the reaction Al(CH3)2* + MoCl5* → Al(CH3)2Cl* + MoCl4* on Mo(111) by optB88-vdW//rev-vdW-DF2 (remark: the same calculation in rev-vdW-DF2 missed its lab check; a lower minimum lies just before the saddle; no saddle was found on the path; further bonds break past the saddle; the top lies below the separated reactants or products) → barrier along the proposed path, relative to the separately adsorbed reactants -0.14 eV